Formula	Symmetry	System	Theory	Remark	Result
V4TiC4 (vanadium titanium carbide)	#87	-	r²SCAN	without LO-TO splitting	maximum zone-center phonon frequency (no LO-TO splitting) 752 cm-1
ordered Ga0.25Al0.75As0.5P0.25Sb0.25	#8	-	HSE	-	V/N 23.8 A^3/atom
Ir-Pb compound IrPb2	#225	-	r²SCAN	-	N(E) within ~0.4 eV of EF 0.442 states/eV per atom; highest phonon frequency at q = 0 for the cell used in the calculation 125.0 cm-1
Al2CO	#166	-	GGA-PBEsol	-	formation energy per atom -1.32 eV per atom
In4Bi	P-3m1	+1.6% uniaxial strain along [1-100]	GGA-PBEsol	-	frequency of the lowest Γ-point optical mode (negative values denote imaginary frequencies) 19.91 cm-1
Na2HgSnSSe3	#8	-	r²SCAN	doubtful	ε(0) 10.6
KNaAg2Se2	P-3m1	-	GGA-PBEsol	-	shear modulus (VRH average) 15.93 GPa; Young's modulus (Voigt–Reuss–Hill average) 41.27 GPa; elastic tensor component C11 92.13 GPa; elastic tensor component C12 49.84 GPa; elastic tensor component C13 18.97 GPa; elastic tensor component C33 25.15 GPa
ordered Mn3In0.5Ga0.5C	#225	+2% [001] uniaxial strain, lateral dimensions fixed	GGA-PBEsol	-	N(E) within ~0.2 eV of EF 0.834 states/eV per atom; DOS spin polarization near EF -39.39 %; max. atomic spin moment ms 1.363 μ_B; energy relative to the unstrained structure 5.963 meV per atom; uniaxial normal stress (compression negative) 8.179 GPa